Computed values

We ran SG4 on BaPbAlBiO₆ [#216] (remark: doubtful: the cell and its end members may not have kept one structure) and found that its formation energy referenced to the Fm3̄m phases of Ba₂AlBiO₆ and Pb₂AlBiO₆ is -1.172 meV atom⁻¹.